Computed values

HSE06 ΔSCF on r²SCAN+rVV10 geometries gives an Al atom (bonded to C and 2 Cl, and to O of the surface) of intact adsorbed AlMeCl2 on hydroxylated α-Al2O3(0001), with 15.3 bridging OH per nm² (coverage 0.73 per nm²) (remark: not checked against measurements) a core-level Al 2p3/2 binding-energy shift (relative to Al bonded to C and 2 Cl in gaseous AlMeCl2) of -2.92 eV.